Simulation summary

Calculations on the reaction of the HF2⁻ anion with SiF3–OSiH3 (model compound for SiO2) that cleaves the Si–O linkage in water (3 further explicit waters, etchant at 1 mol/L, associative path) with PBE0-D3(BJ)/SMD//B3LYP-D4 (remark: this method missed its lab check; the change with temperature is unreliable; rough, as its top isn't a saddle) yield a log10 of the Eyring rate constant per bond (s⁻¹) at 80 °C and 1 M etchant of 7.1.
Calculations on the aqueous cleavage of the Si-Cl bond of Si(OSiH3)3-Cl (a cluster model of SiO2 with leftover Cl) by HF2⁻ (3 further explicit waters, etchant at 1 mol/L, associative path) with LC-ωPBE-D3(BJ)/SMD//B3LYP-D4 (remark: this method missed its lab check; the change with temperature is unreliable) yield a log10 of the Eyring rate constant per bond (s⁻¹) at 80 °C and 1 M etchant of 3.7.
Calculations on the aqueous cleavage of the Si-Si bond of Si(SiH3)(PH2)(OH)-SiH3 (a cluster model of silicon with phosphorus) by OH⁻ (3 further explicit waters, etchant at 1 mol/L, associative path) with DLPNO-CCSD(T)/CBS//B3LYP-D4 plus ωB97M-V/SMD solvation (remark: this method missed its lab check; the change with temperature is unreliable) yield a log10 of the Eyring rate constant per bond (s⁻¹) at 80 °C and 1 M etchant of 2.3.
Calculations on the aqueous cleavage of the Si-O bond of Si(CH=CH2)(OH)2-OSiH3 (a cluster model of a low-k film or a silane's monolayer) by HF2⁻ (3 further explicit waters, etchant at 1 mol/L, associative path) with r2SCAN-D4/SMD//B3LYP-D4 (remark: this method missed its lab check; the change with temperature is unreliable) yield a log10 of the Eyring rate constant per bond (s⁻¹) at 80 °C and 1 M etchant of 5.0.